Computed values

FePtPdNi (space group Pmmm, #47) by DFT (PBEsol) => formation energy -0.12 eV per atom